DFT results

Within PBE, the HfZr₂N₃(10-10) surface (P-3m1) (11.1 Å film) is found to have a density of states within about 0.2 eV of the Fermi level of 0.368 states/eV per atom.
Within RPBE, the AuGa(010) surface (Pnma) (7.5 Å film) (remark: doubtful) is found to have a density of states within about 0.2 eV of the Fermi level of 0.397 states/eV per atom.
Within LDA, the TiCo(110) surface (Pm-3m) (6.2 Å film) is found to have a density of states within about 0.2 eV of the Fermi level of 0.771 states/eV per atom and a largest spin moment on one atom of 0.000 μB.
Within vdW-DF, the Co₂Pd(100) surface (Immm) (5.2 Å film) is found to have a density of states within about 0.2 eV of the Fermi level of 1.102 states/eV per atom, a spin polarisation near the Fermi level of -67.77 % and a largest spin moment on one atom of 1.964 μB.
the CrTe(001) surface (Fm-3m) (8.6 Å film) was studied in BLYP, where its density of states within about 0.2 eV of the Fermi level equals 0.384 states/eV per atom, its spin polarisation near the Fermi level equals 93.32 % and its largest spin moment on one atom equals 3.795 μB.
Within PBE, a film, in (100) orientation, of LaNi₂Si₂ (about 8 Å thick (on the ordered crystal's own axes)) (remark: doubtful) is found to have a density of states within about 0.2 eV of the Fermi level of 0.764 states/eV per atom.
A (001) film of Ta2NbGe6 (about 14 Å thick ({0001} on the underlying hexagonal axes), with W for the outermost Ta) was studied in optB86b-vdW, where its density of states within about 0.2 eV of the Fermi level equals 0.532 states/eV per atom.
the CoPtNi(110) surface (I4mm) (3.7 Å film) was studied in PBEsol, where its density of states within about 0.2 eV of the Fermi level equals 1.461 states/eV per atom, its spin polarisation near the Fermi level equals -69.64 % and its largest spin moment on one atom equals 1.980 μB.
The (100) surface of TiPtSi2 (Pmn21) (8.1 Å film) was studied in optB88-vdW, where its density of states within about 0.2 eV of the Fermi level equals 0.479 states/eV per atom.
Within PBEsol, Heusler NbRu₂Al is found to have a density of states within about 0.2 eV of the Fermi level of 0.086 states/eV per atom.
Within PBE+D3(BJ), the (11-20) surface of SnPbGe2 (R3m) (8.9 Å film) (remark: doubtful) is found to have a density of states within about 0.2 eV of the Fermi level of 0.141 states/eV per atom.
Within PBEsol, the ScCuSi(10-10) surface (P-62m) (16.4 Å film) is found to have a density of states within about 0.2 eV of the Fermi level of 0.300 states/eV per atom.
Within PBEsol, the (0001) surface of Cu3Sn (P63/mmc) (4.3 Å film) is found to have a density of states within about 0.2 eV of the Fermi level of 0.510 states/eV per atom.
A film, in (001) orientation, of ScAg₂ (about 14 Å thick, with Zn for the outermost Ag) was studied in PBE, where its density of states within about 0.2 eV of the Fermi level equals 0.753 states/eV per atom.
Within PBE, the (110) surface of TiCu2Al (P4mm) (10.3 Å film) is found to have a density of states within about 0.2 eV of the Fermi level of 0.759 states/eV per atom.
The (010) surface of HfMo (Cmmm) (7.4 Å film) was studied in rev-vdW-DF2, where its density of states within about 0.2 eV of the Fermi level equals 1.280 states/eV per atom.
A film, in (11-20) orientation, of YGa₂ (about 13 Å thick, with Pb for the outermost Ga) was studied in PBE, where its density of states within about 0.2 eV of the Fermi level equals 0.477 states/eV per atom.
Within r2SCAN, AgCuAl₂ (Imm2) is found to have a density of states within about 0.2 eV of the Fermi level of 0.230 states/eV per atom and a mean Fermi velocity of 9.330 10⁵ m/s.
Within LDA, the HfTi₃(110) surface (P4/mmm) (8.5 Å film) is found to have a density of states within about 0.2 eV of the Fermi level of 1.607 states/eV per atom.
A film, in (0001) orientation, of Ag (about 14 Å thick) was studied in PW91, where its density of states within about 0.2 eV of the Fermi level equals 0.304 states/eV per atom.
Within PBEsol, the WMo₂Si₆(001) surface (Immm) (9.6 Å film) is found to have a density of states within about 0.2 eV of the Fermi level of 0.493 states/eV per atom.
Within optB86b-vdW, the NiCu₂Al₃(10-10) surface (P-3m1) (3.6 Å film) is found to have a density of states within about 0.2 eV of the Fermi level of 0.497 states/eV per atom.
the TaW₃(0001) surface (R-3m) (3.7 Å film) was studied in r2SCAN, where its density of states within about 0.2 eV of the Fermi level equals 1.102 states/eV per atom.
the CoPt(11-20) surface (R-3m) (6.6 Å film) was studied in PBEsol, where its density of states within about 0.2 eV of the Fermi level equals 1.251 states/eV per atom, its spin polarisation near the Fermi level equals -60.61 % and its largest spin moment on one atom equals 2.003 μB.
Within PW91, the CoFe(010) surface (Cmmm) (8.0 Å film) is found to have a density of states within about 0.2 eV of the Fermi level of 1.058 states/eV per atom, a spin polarisation near the Fermi level of -71.19 % and a largest spin moment on one atom of 2.725 μB.
the WMoN₂(11-20) surface (P-6m2) (8.5 Å film) was studied in PBEsol, where its density of states within about 0.2 eV of the Fermi level equals 0.527 states/eV per atom.
Within optB86b-vdW, a (001) film of Ta (about 10 Å thick, with Ti for the outermost Ta) is found to have a density of states within about 0.2 eV of the Fermi level of 1.409 states/eV per atom.
the Mn₂Fe₂Co(100) surface (C2/m) (5.7 Å film) was studied in r2SCAN, where its density of states within about 0.2 eV of the Fermi level equals 0.623 states/eV per atom, its spin polarisation near the Fermi level equals -57.51 % and its largest spin moment on one atom equals 3.579 μB.
Within LDA, the ThS(110) surface (Fm-3m) (6.0 Å film) (remark: doubtful) is found to have a density of states within about 0.2 eV of the Fermi level of 1.050 states/eV per atom.
the NiCuAl(110) surface (I4mm) (10.3 Å film) was studied in r2SCAN, where its density of states within about 0.2 eV of the Fermi level equals 0.485 states/eV per atom.
Within PBEsol, a film, in (11-20) orientation, of LaGa₂ (about 8 Å thick, with Cu for the outermost Ga) (remark: doubtful) is found to have a density of states within about 0.2 eV of the Fermi level of 0.796 states/eV per atom.
A film, in (0001) orientation, of VSi₂ (about 8 Å thick, with Nb for the outermost V) was studied in PBE (remark: doubtful), where its density of states within about 0.2 eV of the Fermi level equals 0.786 states/eV per atom.